Simulation summary

According to DFT-LDA, the neutral V_{Na} defect in Na2PS4Tl [I-42m] (32-atom cell, from the pure elements) (remark: doubtful: it includes the strain energy of another functional's geometry) has a defect formation energy of 3.09 eV.
According to HSE06 hybrid DFT, the neutral H_{i} defect in RhZn15 [P312] (48-atom cell, Rh-rich) (remark: doubtful: it includes the strain energy of another functional's geometry) has a defect formation energy of 0.78 eV.
At the SevenNet-l3i5 (machine-learned potential) level, the neutral V_{Ni} defect (11-fold site) in HfNi6Si4 [P-6m2] (33-atom cell, from the pure elements) shows a defect formation energy of 1.23 eV.
According to DFT (PBEsol), the neutral V_{Sr} defect in BaSrTe2 [R3m] (28-atom cell, from the pure elements) (remark: doubtful) has a defect formation energy of 5.93 eV.